Calculated properties

formula & space group & case & theory & remark & result \\
\hline
β-silicon nitride & P6$_{3}$/m & oxygen–silicon defect pair (O$_\text{N}$–Si$_\text{N}$), lowest-energy structure taken separately for each charge & DD-r2SCAN & not checked against measurements & min eig(P$_{ij}$), elastic dipole tensor, q = -2, E$_{F}$ − E$_{VBM}$ = 0 (positive for expansion) 19.6 eV; second-largest principal value of the elastic dipole tensor P$_{ij}$ at q = -2 with the Fermi level at the valence band edge (positive sign for expansion) 28.4 eV; largest principal value of the elastic dipole tensor in charge state -2 with the Fermi level at the VBM (positive for lattice expansion) 35.5 eV \\
silicon & - & nitrogen–vacancy pair (N$_\text{Si}$–Vac$_\text{Si}$), lowest-energy structure taken separately for each charge & HSE06 & the spin is unsure & min eig(P$_{ij}$), elastic dipole tensor, q = -1, E$_{F}$ − E$_{VBM}$ = 0 (positive for expansion) -43.6 eV; second-largest principal value of the elastic dipole tensor P$_{ij}$ at q = -1 with the Fermi level at the valence band edge (positive sign for expansion) -24.5 eV; largest principal value of the elastic dipole tensor in charge state -1 with the Fermi level at the VBM (positive for lattice expansion) -7.7 eV \\
4H-silicon carbide & - & interstitial ruthenium (Ru$_\text{i}$), lowest-energy structure taken separately for each charge & DD-r2SCAN & not checked against measurements & min eig(P$_{ij}$), elastic dipole tensor, q = -1, E$_{F}$ − E$_{VBM}$ = 0 (positive for expansion) 22.8 eV; second-largest principal value of the elastic dipole tensor P$_{ij}$ at q = -1 with the Fermi level at the valence band edge (positive sign for expansion) 25.1 eV; largest principal value of the elastic dipole tensor in charge state -1 with the Fermi level at the VBM (positive for lattice expansion) 32.7 eV \\
monoclinic ordered Hf$_{0.5}$Zr$_{0.5}$O$_{2}$ & Pc & carbon–nitrogen defect pair (C$_\text{O}$–N$_\text{O}$), ordered alloy, ground-state structure in each charge state & r2SCAN & not checked against measurements & min eig(P$_{ij}$), elastic dipole tensor, q = +1, E$_{F}$ − E$_{VBM}$ = 0 (positive for expansion) -7.1 eV; second-largest principal value of the elastic dipole tensor P$_{ij}$ at q = +1 with the Fermi level at the valence band edge (positive sign for expansion) 10.4 eV; largest principal value of the elastic dipole tensor in charge state +1 with the Fermi level at the VBM (positive for lattice expansion) 19.2 eV \\